r2SCAN+D3(BJ) predicts that BiCl2LiS (space group No. 63) has an average electron effective mass of 0.42 m_0.
PBEsol predicts that Cd3MnTe4 (space group No. 25) has an average electron effective mass of 0.13 m_0.
PBEsol predicts that AlN4Sc2Y (space group No. 139) (+1% uniaxial deformation along [100]) (remark: doubtful: the gap is so narrow that the bands may be inverted) has an average electron effective mass of 0.23 m_0.
PBE+D3 predicts that CO4Si (space group No. 20) (-3.6% uniaxial deformation along [001]) has an average electron effective mass of 0.57 m_0.
mBJ predicts that InO4ScZn (space group No. 160) has an average electron effective mass of 0.40 m_0.
rev-vdW-DF2 gives InB7N8 (space group Cmm2) (at 8 GPa) an average electron effective mass of 0.74 m_0.
GLLB-SC gives a sheet of AlCuI4 (+1% in-plane biaxial strain) an average electron effective mass of 0.57 m_0.
PBE gives CoNa2O4Sn (space group No. 12) (remark: doubtful) an average electron effective mass of 0.89 m_0.